{"compound": "InGe", "space_group": "Fd-3m", "method": "r2SCAN meta-GGA", "ΔEf [eV atom⁻¹]": 0.4}
{"compound": "IrKS2", "space_group": "R3m", "system": "-1.5% uniaxial strain parallel to [0001]", "method": "HSE06 hybrid DFT", "wavenumber of the lowest-lying optical phonon at the Brillouin zone centre (negative if imaginary) [cm⁻¹]": 107.8}
{"compound": "B4P2AsSb", "space_group": "P3m1", "method": "r2SCAN meta-GGA", "mean atomic volume [Å³ per atom]": 14}
{"compound": "ordered Sc3Si0.5Ge0.5C", "space_group": "Fm-3m", "system": "+1.6% biaxial strain parallel to (001)", "method": "HSE03", "wavenumber of the lowest-lying optical phonon at the Brillouin zone centre (negative if imaginary) [cm⁻¹]": 78.93}
{"compound": "PbSnSeTe", "space_group": "R-3m", "method": "r2SCAN meta-GGA", "remark": "without LO-TO splitting", "highest phonon wavenumber at q = 0 (without LO–TO splitting) [cm⁻¹]": 146}
{"compound": "ZnCdSn2P3As", "space_group": "P1", "method": "r²SCAN+rVV10", "mean atomic volume [Å³ per atom]": 24}
{"compound": "Ga3AgBa", "space_group": "I4mm", "system": "+0.8% biaxial strain parallel to (001)", "method": "OFR2", "mean atomic volume [Å³ per atom]": 23}
{"compound": "Ga2InN3", "space_group": "Imm2", "method": "TM", "mean atomic volume [Å³ per atom]": 13}
{"compound": "VB2", "space_group": "R-3m", "system": "+1.6% uniaxial strain along [0001]", "method": "HSE06 hybrid DFT", "remark": "without LO-TO splitting", "highest phonon wavenumber at q = 0 (without LO–TO splitting) [cm⁻¹]": 1007}
{"compound": "Zn4CaTe5", "space_group": "I-4m2", "method": "DFT-LDA", "ΔEf [eV atom⁻¹]": -0.5}
{"compound": "Pd2HfMg", "space_group": "Fm-3m", "system": "+2% biaxial strain parallel to (111)", "method": "PET-OMat-S (machine-learned potential)", "remark": "without LO-TO splitting", "highest phonon wavenumber at q = 0 (without LO–TO splitting) [cm⁻¹]": 268}
{"compound": "Hf3S5Se", "space_group": "R3", "method": "HSE06+D3(BJ)", "wavenumber of the lowest-lying optical phonon at the Brillouin zone centre (negative if imaginary) [cm⁻¹]": 58.95}
{"compound": "MoTiSi", "space_group": "P4/nmm", "method": "GGA-PBEsol", "remark": "doubtful: the cell is unstable against strain in DFT", "elastic modulus C11 [GPa]": 193.0, "elastic modulus C12 [GPa]": 254.1, "elastic modulus C13 [GPa]": 96.88, "elastic modulus C33 [GPa]": 385.8, "elastic modulus C44 [GPa]": 66.68}
{"compound": "CaB2HfO6", "space_group": "R-3c", "system": "under biaxial strain of -3.6% in the (0001) plane, other dimensions fixed", "method": "HSE06 hybrid DFT", "theoretical electronic band gap [eV]": 7.0}
{"compound": "HgZr3", "space_group": "Pm-3n", "method": "PET-OMAD-S (machine-learned potential)", "remark": "without LO-TO splitting", "highest phonon wavenumber at q = 0 (without LO–TO splitting) [cm⁻¹]": 224}
{"compound": "AlNiMoW", "space_group": "F-43m", "method": "HSE06 hybrid DFT", "wavenumber of the lowest-lying optical phonon at the Brillouin zone centre (negative if imaginary) [cm⁻¹]": 161.1}